TiVN2 in C2/m, No. 12, under uniaxial strain of -0.75% in the [001] direction / LAK / electronic density of states near the Fermi level (within about 0.2 eV) 0.312 states/eV per atom
TaO2 in Fmm2 / MS1 / electronic density of states near the Fermi level (within about 0.2 eV) 0.555 states/eV per atom / mean Fermi velocity ⟨vF⟩ 2.408 10⁵ m/s
FeMn2PtNi4 in Pmmm, No. 47 / v2-sregTM (remark: not the ground state) / electronic density of states near the Fermi level (within about 0.2 eV) 0.539 states/eV per atom / spin polarization near EF -20.17 % / max. atomic spin moment ms 3.536 μB
Cu2Ni3Sn2 in Cm, No. 8, [100]–[010] shear strain: +4.5% / HSE06 hybrid DFT / electronic density of states near the Fermi level (within about 0.2 eV) 0.440 states/eV per atom / strain energy Es 1.772 meV per atom / σ_shear 0.876 GPa
GaSn in P-6m2, No. 187 / MS2 / electronic density of states near the Fermi level (within about 0.2 eV) 0.492 states/eV per atom
β-MoGe2 in I4/mmm, No. 139, under uniaxial strain of -0.8% in the [110] direction / GGA-PBEsol / electronic density of states near the Fermi level (within about 0.2 eV) 0.240 states/eV per atom / mean Fermi velocity ⟨vF⟩ 4.014 10⁵ m/s / strain energy Es 1.178 meV per atom / σ (uniaxial, tension positive) -3.047 GPa
Nb5Ir4Pd in P4/mmm, No. 123, under uniaxial strain of -2% in the [001] direction / MS0 / electronic density of states near the Fermi level (within about 0.2 eV) 0.778 states/eV per atom
CoNiB2 in Pmc21 / PBEsol+SOC (remark: doubtful: the average over energy may be far from the value at the Fermi level itself, and can even change the other way) / electronic density of states near the Fermi level (within about 0.2 eV) 0.588 states/eV per atom
Cs2RbNbOF5 in I4mm, No. 107, -1% (100) biaxial strain / DFT-LDA / electronic density of states near the Fermi level (within about 0.2 eV) 0.534 states/eV per atom / strain energy Es 0.830 meV per atom / mean biaxial stress (tension positive) -0.715 GPa
CaNiSn in P4/nmm / GGA-PBEsol / electronic density of states near the Fermi level (within about 0.2 eV) 0.723 states/eV per atom
Ba2HfNbO6 in Fm-3m / r2SCAN meta-GGA / electronic density of states near the Fermi level (within about 0.2 eV) 0.237 states/eV per atom
B4N3As in Amm2 / v2-sregTM / electronic density of states near the Fermi level (within about 0.2 eV) 0.019 states/eV per atom
TiNiGe in P-62m, No. 189 / N12 / electronic density of states near the Fermi level (within about 0.2 eV) 0.655 states/eV per atom
MoCu3 in P63/mmc / mBEEF / electronic density of states near the Fermi level (within about 0.2 eV) 0.739 states/eV per atom
Ti2Cu2Co2ZnAl in P-4m2, No. 115, lattice parameters set to Ti2Ir2Co2ZnAl values / r2SCAN meta-GGA / electronic density of states near the Fermi level (within about 0.2 eV) 0.909 states/eV per atom / G_Hill 54.09 GPa / Young's modulus E in the Hill approximation 142.8 GPa / second-order elastic constant C11 225.9 GPa / second-order elastic constant C12 56.27 GPa / second-order elastic constant C13 113.7 GPa
AgAl2S4 in P-42m, No. 111 / rMS-RPBEl / electronic density of states near the Fermi level (within about 0.2 eV) 0.655 states/eV per atom
SnPdTe3Se in P3m1, No. 156, +1.5% biaxial strain parallel to (0001), zero out-of-plane strain / vdW-DF2 / electronic density of states near the Fermi level (within about 0.2 eV) 0.450 states/eV per atom
Ti6CrSb2 in Amm2, No. 38, under uniaxial strain of +1% in the [001] direction / OFR2 / electronic density of states near the Fermi level (within about 0.2 eV) 1.044 states/eV per atom
Hf2TaV3C4 in P-3m1, No. 164 / mBEEF / electronic density of states near the Fermi level (within about 0.2 eV) 0.430 states/eV per atom / spin polarization near EF 29.33 % / max. atomic spin moment ms 1.360 μB
Hf3IrAu2Al3 in P-62m, No. 189 / HSE06 hybrid DFT / electronic density of states near the Fermi level (within about 0.2 eV) 0.326 states/eV per atom
TiS in P-6m2, No. 187 / HSE06 hybrid DFT / electronic density of states near the Fermi level (within about 0.2 eV) 0.098 states/eV per atom
Mn2S3 in R-3c, No. 167 / GGA-PBEsol / electronic density of states near the Fermi level (within about 0.2 eV) 0.555 states/eV per atom / max. atomic spin moment ms 2.071 μB
Hf2Ti4NiSb in Pm, No. 6, -0.8% (100) biaxial strain / r2SCAN meta-GGA / electronic density of states near the Fermi level (within about 0.2 eV) 0.879 states/eV per atom / strain energy Es 1.783 meV per atom / mean biaxial stress (tension positive) -2.092 GPa
WPtCu in I4mm / r2SCAN meta-GGA / electronic density of states near the Fermi level (within about 0.2 eV) 0.441 states/eV per atom / mean Fermi velocity ⟨vF⟩ 4.929 10⁵ m/s